* one Ti atom on free-standing pristine graphene, at 6% biaxial tension: r²SCAN+rVV10 (remark: this method missed its lab check) E_ads at the most favorable site, referenced to the isolated atom, positive for binding 2.25 eV, transition-state energy relative to the isolated atom, for passage through the sheet 2.14 eV, formation energy at the most stable site, referenced to bulk Ti 2.63 eV, energy at the through-sheet saddle point with respect to bulk titanium 7.02 eV